{"formula": "tetragonal Na2CdSnS4(100)", "sg": "I-4", "case": "6.4 Å thick", "xc": "sX-LDA", "CBM depth below vacuum [eV]": 3.98}
{"formula": "monoclinic SrPtGa3", "sg": "C2/c", "case": "substitutional Li on the Ga site (Li_Ga) (5-fold site), on 1 of 18 sublattice sites", "xc": "DFT-HSE06", "density of states N(E) averaged over approximately EF ± 0.4 eV [states/eV per atom]": 0.290}
{"formula": "La5RuSn2", "case": "(010)-oriented film, thickness t ≈ 12 Å (ordered-cell indices), Y substitution at the outermost La sites", "xc": "DFT-r2SCAN", "density of states N(E) averaged over approximately EF ± 0.2 eV [states/eV per atom]": 0.935}
{"formula": "beta-germanium nitride", "sg": "P63/m", "case": "substitutional Ta on the Ge site (Ta_Ge), on 1 of 12 sublattice sites", "xc": "DFT-HSE06", "remark": "doubtful: a hybrid seldom loses a moment, so this one has probably kept a false state from its start", "calculated width of the largest electronic gap close to EF [eV]": 3.530, "calculated gap between the highest occupied and lowest unoccupied levels [eV]": 0.000, "M_tot per cell [Bohr magnetons]": 0.000, "highest spin magnetic moment among all atomic sites [Bohr magnetons]": 0.000}